We ran HSE06+D3(BJ) on a sheet of HfTi2Se6 [P-31m] (2 layers) and found that its valence band maximum below the vacuum level is 5.6 eV.

We ran GGA-PBEsol on a (010)-oriented surface of orthorhombic ordered Rb0.5Na2.5As [Immm, #71] (4.5 Å film) and found that its valence band maximum below the vacuum level is 2.7 eV.

When an atomically thin sheet of hexagonal LaHBr2 [P6_3/mmc, #194] (3 layers) is calculated with r2SCAN+D3(BJ), the valence band maximum below the vacuum level is 7.4 eV.

When a (100)-oriented surface of orthorhombic ordered PbSe0.5Te0.5 [Pmn2_1, #31] (11.1 Å film) is calculated with HSEsol, the valence band maximum below the vacuum level is 5.0 eV.

We ran GGA-PBEsol on a (100)-oriented surface of orthorhombic IrSbS [Pca2_1, #29] (6.0 Å film) and found that its valence band maximum below the vacuum level is 4.8 eV.

We ran GGA-PBEsol on a (100)-oriented surface of tetragonal CaRuAsF [P4/nmm, #129] (4.0 Å film) and found that its valence band maximum below the vacuum level is 4.2 eV.

We ran LDA on a (111)-oriented surface of cubic Cs2PoI6 [Fm-3m, #225] (6.8 Å film) and found that its valence band maximum below the vacuum level is 6.2 eV.

When an atomically thin sheet of monoclinic SbS2 [C2/m, #12] (1 layer) is calculated with HLE16, the valence band maximum below the vacuum level is 6.9 eV.